Within PBE+D3(BJ), Hf2S2TeSe in P3m1 is found to have a lattice parameter a of 3.691 Å and a unit-cell parameter c of 24.35 Å. RbCd2Hg2As3 in P-4m2, tetragonal was studied in PBEsol+D3(BJ), where its N(E) within ~0.4 eV of E_F equals 0.354 states/eV per atom. A film with its surfaces parallel to the (11-20) planes of TaN (tantalum nitride) (about 10 Å thick) was studied in DFT (PBE), where its work function Φ equals 4.43 eV. Within DFT-LDA, a (11-20)-oriented surface of CaHfO2F2 in R3m, rhombohedral (7.3 Å film) is found to have a CBM depth below vacuum of 1.62 eV. Within DFT (PBEsol), a (100)-oriented surface of TaNbN2 in Imm2, orthorhombic (7.3 Å film) is found to have an E_surf of 3.34 J m-2. Within DFT (PBE), a (001)-oriented surface of MnP-type palladium monogermanide (12.4 Å film) (remark: doubtful: it includes the strain energy of another functional's geometry) is found to have an E_surf of 1.20 J m-2. The (100) surface of Si2CGe in Pmn21 (3.4 Å film) was studied in DFT-LDA (remark: doubtful: it includes the strain energy of another functional's geometry), where its E_surf equals 1.08 J m-2. Within DFT (PBE), Ti5Ga3 in P6_3/mcm, hexagonal is found to have a N(E) within ~0.4 eV of E_F of 0.956 states/eV per atom. Within r2SCAN+D3(BJ), In2TeSe in R3m, rhombohedral is found to have an average electron effective mass of 0.10 m₀. A (11-20)-oriented surface of MgZn2O3 in P3m1, trigonal (6.5 Å film) was studied in DFT (PBE), where its mean NN distance equals 1.920 Å, its distance between the top and bottom atomic planes of the slab equals 4.911 Å and its minimum interatomic distance equals 1.863 Å. TiRuV2O6 in R3 was studied in revPBE (remark: doubtful: it includes the strain energy of another functional's geometry), where its TiVO3–RuVO3 mixing energy (R3c endmembers as reference) equals -9.214 meV atom⁻¹. Within DFT (PBE), a (100)-oriented surface of In2Al3As5 in I-4m2, tetragonal (8.3 Å film) is found to have an ionization potential of 5.00 eV. Within optB88-vdW, SnSiO4 in P2, monoclinic (remark: doubtful) is found to have a directionally averaged hole effective mass (harmonic mean) of 2.817 m₀. Within PBE+D3(BJ), a substitutional chlorine impurity at the tellurium site (Cl_{Te}) in WMoS3Te in P3m1, trigonal (1 in 4) is found to have a lattice parameter a of 3.200 Å, a unit-cell parameter c of 12.57 Å, a mean distance between the dopant and its 3 nearest neighbours of 2.481 Å and a ΔV_atom/V_atom of -1.426 %. Within DFT (PBEsol), a (11-20)-oriented surface of Ga2NP in P3m1, trigonal (3.5 Å film) is found to have an E_surf of 0.38 J m-2. Within MS2, a substitutional cadmium impurity at the tin site (Cd_{Sn}) (site 1 of 2) in AgCu5Sn2 in Pmm2, orthorhombic (25% Cd) is found to have a N(E) within ~0.4 eV of E_F of 0.282 states/eV per atom. A neutral indium antisite on the aluminum site (In_{Al}) in InGaAlSb3 in P3m1, trigonal (24-atom cell, from the pure elements) was studied in PBE+D3 (remark: doubtful: it includes the strain energy of another functional's geometry), where its E_f equals 0.06 eV. Within DFT (PBE), a (11-20)-oriented surface of NiFe in P-6m2, hexagonal (4.9 Å film) (remark: doubtful: it includes the strain energy of another functional's geometry) is found to have an E_surf of 2.58 J m-2. Within DFT (PBE), galena (lead(II) sulfide) is found to have a largest normal-mode wavenumber at the simulation cell's Brillouin-zone center of 108.8 cm⁻¹. Within DFT (PBE), a (010)-oriented surface of CdAs in Pbca, orthorhombic (11.7 Å film) (remark: doubtful: it includes the strain energy of another functional's geometry) is found to have an E_surf of 0.44 J m-2. Within r2SCAN meta-GGA, a (100)-oriented surface of In3PAsSb in Imm2, orthorhombic (8.6 Å film) is found to have an ionization potential of 4.86 eV. Within AM05, the (11-20) surface of Cd3Zn2S3Se2 in R3m (8.1 Å film) is found to have an ionization potential of 5.87 eV. A (110)-oriented surface of FeCoNi2 in Pmmm, orthorhombic (6.0 Å film) was studied in MACE-MPA-0 (machine-learned potential), where its E_surf equals 2.06 J m-2. A neutral cobalt vacancy (V_{Co}) in O3-sodium cobalt oxide in R-3m, rhombohedral (28-atom cell) was studied in DFT (PBEsol), where its average displacement of first-nearest-neighbor atoms away from the defect site equals 0.213 Å and its largest displacement of a host atom equals 0.228 Å.